According to DFT-PBEsol, Ba (P6₃/mmc) (remark: doubtful) has an average Fermi velocity of 2.008 10⁵ m/s. At the DFT-PBEsol level, CdB₂HfO₆ (R3̄) (at a pressure of 4.5 GPa) shows an a-axis lattice constant of 4.878 Å, a unit cell dimension c of 15.29 Å, a calculated density of 6.460 g/cm^3, a mean nearest-neighbour (NN) spacing of 1.537 Å, a minimum first-shell distance around O of 1.376 Å and a longest O–X distance (X = first-shell neighbor) of 1.376 Å.